Calculated properties

Formula	Space group	System	Theory	Result
ZrLiON	Cmcm	-	r²SCAN+rVV10	density 4.69 g/cm³; energy above competing phases 9 meV/atom; cohesive energy 6.18 eV/atom
Fe-Co-Al compound Fe₄CoAl₅	P4/m	-	r2SCAN meta-GGA	density 5.63 g/cm³; energy above competing phases 37 meV/atom; cohesive energy 4.40 eV/atom; states at Fermi level 0.21 per eV per atom
NbSi	Pnma	no spin	r2SCAN meta-GGA	density 6.54 g/cm³; cohesive energy 6.14 eV/atom; states at Fermi level 0.538 per eV per atom
AlBO₃	Pbcn	-	r2SCAN meta-GGA	density 3.54 g/cm³; energy above competing phases 59 meV/atom; cohesive energy 6.56 eV/atom
Pt16B15N10	P-4	no spin	r2SCAN meta-GGA	density 13.59 g/cm³; cohesive energy 6.08 eV/atom; states at Fermi level 0.423 per eV per atom
copper mercury selenide (Cu₂HgSe₂)	P2₁/c	-	r²SCAN+rVV10	density 7.77 g/cm³; energy above competing phases 31 meV/atom; cohesive energy 3.03 eV/atom
scandium hafnium nitride (ScHf₃N₅)	Cmcm	-	r2SCAN meta-GGA	density 10.17 g/cm³; cohesive energy 7.15 eV/atom
CuOsO3	I4122	no spin	r²SCAN+U	density 7.93 g/cm³; states at Fermi level 0.603 per eV per atom
copper oxide (Cu₇O₃)	Pmmm	-	r2SCAN meta-GGA	density 7.42 g/cm³; energy above competing phases 31 meV/atom; cohesive energy 4.01 eV/atom; states at Fermi level 0.17 per eV per atom
MgBeSiC2	P3m1	-	r2SCAN meta-GGA	density 2.99 g/cm³; energy above competing phases 59 meV/atom; cohesive energy 5.23 eV/atom
Y2BiO5	P21/c	no spin	r²SCAN+rVV10	density 6.75 g/cm³; cohesive energy 6.09 eV/atom
W₃SiN₅	P3̄	-	r2SCAN meta-GGA	density 11.42 g/cm³; energy above competing phases 8 meV/atom; cohesive energy 6.57 eV/atom; states at Fermi level 0.03 per eV per atom